vdW-DF-cx run on La5As4S [I4/mmm, No. 139], (110) surface, 12.1 Å film finished: calculated band gap = 0.00 eV
GGA-PBEsol run on WP2 (tungsten diphosphide) [C2/m, No. 12], point defect Ag_W, 6.25% Ag finished: electronic density of states near the Fermi level (within about 0.4 eV) = 0.327 states/eV per atom
PBEsol+D3 run on BaCaAsF, (101) surface slab, about 8 Å thick (on the ordered crystal's own axes), with Pb for the outermost Ca finished: EA = 2.55 eV
HSE run on Cs2GeSe4 [P-1] finished: calculated largest spacing between adjacent energy levels near the Fermi level = 2.632 eV, calculated energy gap between occupied and unoccupied states = 2.632 eV
GGA-PBEsol run on Hf2MoPtSi2 [Pmc21, No. 26], (010) surface, 15.4 Å film finished: surface energy γ = 2.52 J m⁻²
HSE run on Ge5SSe3Te [R3m, No. 160], (11-20) surface, 4.0 Å film finished: valence band maximum below the vacuum level = 5.30 eV
PET-OMat-S (machine-learned potential) run on RhAsS [P213, No. 198], (001) surface, 11.5 Å film finished: surface energy γ = 1.01 J m⁻²
SOGGA run on ScPdGa [Pnma, No. 62], (001) surface, 7.5 Å film finished: work function Φ = 4.32 eV